gallium(III) phosphide, oxygen–zinc complex (O_P–Zn_Ga), charge -1, spin 1/2, about Cs symmetry, nucleus: Zn with 1 O at 2.12 Å and 3 P at 2.38 to 2.40 Å, part of the defect, 3.61 Å from the atom with the most spin
functional: r2SCAN on HSE06 geometries
remark: this charge is never the stable one
⁶⁷Zn electric quadrupole coupling e²qQ/h: 10.4 MHz
Voronoi spin population of the atom: 0.019 electrons

B substituting for Si at the coincidence interface of C54 TiSi2(001) with N-terminated TiN(111), substituting on the most compressed Si site, one solute atom per 1.38 nm², matched at 7:19 surface cells, rotated by 4.2°, TiN strained by -3.1% and -3.6%, with a the shortest axis and c the longest
functional: r2SCAN
remark: not checked against measurements; an idealized interface, with no sites tried inside the TiN
E_seg vs. substitutional solute in bulk TiSi2 (E_seg < 0: segregation favored): -1.49 eV

gallium zinc oxide (amorphous, 1 Ga per 1 Zn), O atom (neighbours Ga at 1.91 Å (which has 4 O), Ga at 1.92 Å (4 O), Ga at 1.98 Å (4 O); 2.19 Å from the defect) at an O vacancy (charge +2; the missing O was bonded to 3 Ga; nearest metals Ga at 1.8 Å, Ga at 1.8 Å, Ga at 2.3 Å, Zn at 3.3 Å and Zn at 3.4 Å)
functional: r2SCAN ΔSCF
remark: not checked against measurements; a learned potential made the glass; includes a lasting rearrangement of the glass; without the cell's charged background, about 0.2 eV higher per unit of positive charge
O 1s core-level shift (CLS) from the mean O binding energy in the pristine film: 1.11 eV

AlN [P63mc], Mg on Al's site at the perfect basal screw dislocation, Burgers vector 1/3⟨11-20⟩, line along ⟨11-20⟩, core structure: shuffle set, in the middle of a six-membered ring, one defect per 12.4 Å of line
functional: r2SCAN
remark: this method missed its lab check in Si
dislocation binding energy for a Fermi level 0.28 eV above the valence band maximum, positive if attractive: 1.39 eV
dislocation binding energy for a Fermi level 4.6 eV above the valence band maximum, positive if attractive: 0.92 eV

chlorine grain-boundary diffusion along the CSL Σ5 (210)[001] symmetric tilt boundary in face-centred cubic gold
functional: PBEsol
remark: the same calculation in r2SCAN missed its lab check
segregation energy referenced to the solute's lowest-energy site in bulk Au (negative values favor segregation): -0.89 eV

the gas-phase protolysis Rh(EtCp)(CO)2 + CH3OH → Rh(CH3O)(CO)2 + EtCpH, EtCpH: 1-ethylcyclopentadiene
functional: transition-state theory with Eckart tunneling on PW6B95-D3(BJ)//ωB97X-D3(BJ)
remark: the same calculation in ωB97M-V missed its lab check on rates
decadic logarithm of the reaction rate constant in cm³ per molecule per second at 100 °C in the high-pressure limit: -33.1
decadic logarithm of the reaction rate constant in cm³ per molecule per second at 200 °C in the high-pressure limit: -27.8
decadic logarithm of the reaction rate constant in cm³ per molecule per second at 300 °C in the high-pressure limit: -24.9
decadic logarithm of the reaction rate constant in cm³ per molecule per second at 400 °C in the high-pressure limit: -23.3

amorphous Ga2O3, O atom (bonded to 4 Ga; 2.93 Å from the defect) at interstitial H (charge +1; as a hydroxyl; nearest metals Ga at 2.5 Å, Ga at 2.5 Å, Ga at 2.6 Å, Ga at 2.8 Å and Ga at 2.8 Å)
functional: r2SCAN
remark: not checked against measurements; a learned potential made the glass; without the cell's charged background, about 0.2 eV higher per unit of positive charge; with the core hole its sign may differ
O 1s XPS binding energy shift (initial-state approximation) referenced to the mean of all O sites in the defect-free film: -0.23 eV
O 1s BE shift (initial state only, same atom, defective minus pristine): -0.03 eV

defective α-AlF3(01-12) surface with one AlF3 added as an ad-unit, ligand transfer F* + TiCl4 → Cl* + TiFCl3, which hands Cl to the added Al atom (originally bonded to 5 F; already with 2 Cl in place of as many F), 1.92 nm² cell
functional: rev-vdW-DF2//r2SCAN+rVV10
remark: not checked against measurements
adsorption energy E_ads prior to reaction, with negative values for exothermic adsorption: -1.29 eV

AlAs [F-43m], As on Al's site at the As core of the 30° Shockley partial, Burgers vector 1/6⟨112⟩, line along ⟨110⟩, glide plane (111), core structure: glide set, with its core atoms paired along the line, one defect per 16.1 Å of line
functional: HSE06 on r2SCAN geometries
remark: the same calculation in r2SCAN missed its lab check in Si
dislocation binding energy for a Fermi level 0.68 eV above the valence band maximum, positive if attractive: 0.36 eV
dislocation binding energy for a Fermi level 1.34 eV above the valence band maximum, positive if attractive: 0.91 eV

P21/c Hf0.5Zr0.5O2 with 6.25% of the cations replaced by Y and 6.25% by Ta, clamped to the polar phase's (001) plane at -2% biaxial strain, in its own lowest orientation, one quasi-random Hf14Zr14Y2Ta2O64 cell
functional: LDA
remark: not checked against measurements
relative energy with respect to the ferroelectric Pca2_1 film: -26.3 meV per formula unit

SiCH3 adsorbed on Co/Si-terminated CoSi(100) precovered with 6.8 N per nm², 1.17 nm² cell
functional: rev-vdW-DF2
remark: the surface itself rearranges; the layer rearranges into a lower form than its reference; may include a further rebuilding of the surface
shortest Si-Co distance (adsorbate Si, surface Co): 2.34 Å
d_min(Si_ads-Si_surf): 2.44 Å
intramolecular C–H bond length of the adsorbed species: 1.10 Å
intramolecular C–Si bond length of the adsorbed species: 1.88 Å

(SH + H)/Ge(100)-(2×1) with one pair on every dimer and all pairs oriented alike along the row, band of the rock of CH3 bonded to N (the 2nd highest in wavenumber of 3 such; 3 modes per cell) at the reacting site after the step S-H* + Hf(NMe2)4 → S-Hf(NMe2)3* + HNMe2, 1.3 nm² cell
functional: r2SCAN+rVV10
remark: the product may have lower forms
intensity-weighted band centre (harmonic): 1149 cm-1
harmonic wavenumber with deuterium substituted for hydrogen: 924 cm-1

hydroxylated (0001) surface of wurtzite-type ZnO, bearing 5.6 bridging OH groups per square nanometre, reaction OH* + EtSH → SEt* + H2O (surface group's replacement), 1.08 nm² cell
functional: r2SCAN+rVV10
remark: not checked against measurements; a higher saddle may lie on the way; the polar slab has an unscreened field; the product isn't quite the equation's; the saddle covers only a later part of the step; the saddle covers only part of the step
reverse reaction barrier relative to the adsorbed product state: 0.01 eV

TS3 for H2O-mediated Si-Ge bond rupture in Si(GeH3)(OH)2-GeH3, a cluster representing SiGe, in aqueous solution, 2 further explicit waters, in pure water, associative path; at this point: H transfer
functional: B3LYP-D4/C-PCM
silicon–germanium separation along the bond to the leaving group: 4.169 Å
imaginary frequency (absolute value): 1343 cm-1

gallium(III) nitride, tantalum in an interstitial position (Ta_i), net spin 1 μB at charge +4 and 0 μB at charge +3, in a metastable form at charge +3
functional: HISS
remark: the same atoms are lower as another defect; an unsure charge correction; such values missed their lab check
ΔE_rel at q = +4, initial geometry q = +3: 1.77 eV
S_HR in charge state +4, from the geometry of charge state +3: 73
effective phonon energy ħΩ in charge state +4, along the +4/+3 configuration coordinate: 23 meV
ΔE_rel at q = +3, initial geometry q = +4: 0.99 eV
S_HR in charge state +3, from the geometry of charge state +4: 52
effective phonon energy ħΩ in charge state +3, along the +4/+3 configuration coordinate: 17 meV

amorphous hydrogenated silicon carbide (a-SiC:H) containing 42 at.% hydrogen (Si40C44H60 model), reaction Si-CH3 + CH3OH → Si-OCH3 + CH4 of one molecule with one Si-CH3 bond, lowest found in a search over such bonds
functional: r2SCAN on r2SCAN+rVV10 geometries
remark: barely checked against measurements; the glass is a bond-switching model; probably about 0.2 eV too low, to judge by coupled cluster on molecules
reaction barrier measured from the free molecule and the empty glass: 2.04 eV

β-Si3N4(0001) with 6.0 OH and 6.0 NH per nm², reaction O-H* + AlMe3 → O-AlMe2* + CH4 (first ligand exchange), 1.50 nm² cell
functional: r2SCAN+rVV10
remark: not checked against measurements
binding energy of the reactant to the surface (negative if bound): -1.20 eV
E_rxn (non-interacting reactants to non-interacting products): -2.00 eV
ΔE_rxn (separated reactants → separated products, best site found): -2.22 eV
relative energy of the adsorbed product state before desorption (separated reactants = 0): -2.29 eV
desorption energy of the gas-phase product: 0.29 eV

amorphous Si2N2O with 1.7 NH2, 3.4 OH and 3.4 NH per nm², etch step (*N)(*O)2Si(NH2) + HF(g) + HF(g) → (*O)2SiF(NH2) + *NH + HF(g) (HF breaking the Si-N back bond, with a second HF as the proton's relay), at the Si that starts bonded to O at 1.63, O at 1.64, N at 1.71 and N at 1.72 Å, whose 1.72 Å bond breaks, 1.18 nm² cell
functional: HSE06-D3(BJ)//r2SCAN+rVV10
remark: not checked against measurements; one patch of a glass that a learned potential made; one site of one small amorphous model; the surface is metastable, as it has a lower form
ΔE_ads of the co-adsorbed reactant pair (negative if favorable): -1.64 eV
reaction energy ΔE at the most favourable site found (isolated reactants to isolated products): -0.52 eV

a Si dangling bond (backed by three O) near the interface of SiO2 on Si0.5Ge0.5(001) strained to Si, 3.6 Å into the amorphous SiO2 from interface 2, total charge 0, reaction: Si• + NH3 → Si-NH2 + H
functional: HISS
remark: one path at one site in one model; the bonds that change differ from those named; an end point may not be fully relaxed; the products have a lower arrangement; not checked against measurements
final-state energy, E_FS, with the bare neutral dangling bond and NH3 in the gas phase as the energy zero: -0.16 eV

NiSi [Pnma], interstitial O, having pushed one Ni off its site
functional: PBEsol + defect scattering theory
remark: not checked against measurements; less reliable, as a host atom has left its site; another form may be the real one; another form has nearly the same energy
isotropic average of the dilute-limit defect resistivity per at.%: 25.2 μΩ cm per at.%

Al3 Ru2 [I4/mmm], tin diffusion via vacancies, on Al's site, paired with a vacancy of Al
functional: PBEsol on r2SCAN geometries
remark: not checked against measurements
impurity–vacancy binding energy (positive if attractive): 0.44 eV

aluminum (111) (clean starting surface, added oxygen coverage 7.3 nm⁻²), recoil ejection of AlO from the surface, kick along the outward normal to the group AlO as a whole with ligands that it shared with its neighbours, which has 8 Al-Al, 1 Al-O and 2 O-Al bonds to the surface and whose Al lies 0.70 Å below the highest atom, 0.83 nm² cell at 0 K
functional: r2SCAN
average Al-Al bond length to the surface before the kick: 2.86 Å
aluminum–oxygen bond length to the surface before the kick: 1.82 Å
mean length of its O-Al bonds to the surface before the kick: 1.81 Å
length of the group's internal Al-O bond before the kick: 1.82 Å
total QTAIM charge of the group prior to recoil: -0.33 e
q(Al) of the kicked atom (Bader partitioning, before recoil): 1.40 e

gaseous CH2=C=CH2, name: allene
functional: G0W0@ωB97X-D3(BJ)//ωB97X-D3(BJ)
binding energy of occupied level 1 counted down from the HOMO, degenerate levels counted once: 10.3 eV
binding energy of occupied level 2 counted down from the HOMO, degenerate levels counted once: 15.5 eV
binding energy of occupied level 3 counted down from the HOMO, degenerate levels counted once: 15.7 eV
binding energy of occupied level 4 counted down from the HOMO, degenerate levels counted once: 17.8 eV

thermally activated atomic layer deposition of Mo3Si on the Si termination of Mo3Si(110) by alternating exposure to Mo[N(CH3)2]4 and then Si3H8, doses: 10 Pa for 2 s then 100 Pa for 10 s, with 5 s purges
functional: a mean-field microkinetic model on rev-vdW-DF2 (worse than guessing on published processes)
remark: this model missed its lab check; growth from the precursor alone may be false; the model has no sink for the precursor's carbon, so any that stays limits growth; saturation is unsure, as dense layers rebuild the surface; no growth of Mo3Si, with solid C favoured; that may be false, as this functional puts deposition too far uphill; the precursor alone deposits more if its residues can form a compound; not yet steady
net growth per cycle of molybdenum at a deposition temperature of 300 °C: 0.11 atoms/nm²
net growth per cycle of silicon at a deposition temperature of 300 °C: 0.22 atoms/nm²
net growth per cycle of molybdenum at a deposition temperature of 400 °C: 0.076 atoms/nm²
net growth per cycle of silicon at a deposition temperature of 400 °C: 0.15 atoms/nm²